formula	space group	case	observed	functional	result
tetragonal Ca2 Fe1 Li1 N2	P4_2/mnm	-	-	r²SCAN	quadrupole coupling size (N) 0.782 MHz; highest NQR line (N) 0.696 MHz
AgCd3PS6	Cc	-	-	r²SCAN	mean Bader basin volume (Ag) 21.5 Å³; mean Bader basin volume (Cd) 19.5 Å³; mean Bader basin volume (P) 10.1 Å³; mean Bader basin volume (S) 27.7 Å³
cubic F6 Tl2 V1 Zn1	Fm-3m	-	-	HSE	theoretical band gap 2.47 eV
monoclinic Ag2 Ca1 Ce1 Cl8	P2/m	-	-	r²SCAN+rVV10	volume 26.4 Å³/atom
GaP	P42/mnm	-	GaP (F-43m): band gap 2.24 eV (p-type)	HSE	theoretical band gap 1.86 eV
tetragonal B1 Ba1 Ga2 Ir2	P4/mmm	-	-	r²SCAN	absorption of a small sphere in water (400 to 700 nm) 14 μm²/μm³; absorption of a small sphere in water (700 to 1350 nm) 5.8 μm²/μm³
orthorhombic Ga3 Ni1 Y2	Pmm2	-	-	r²SCAN	mean Bader charge (Y) 1.65 e; mean Bader charge (Ni) -0.95 e; mean Bader charge (Ga) -0.78 e
tetragonal Al2 Co2 Ir1 Mn2 Rh1	P-4m2	193Ir Mössbauer spectrum	-	r²SCAN	isomer shift against Ir metal (Ir) 0.53 mm/s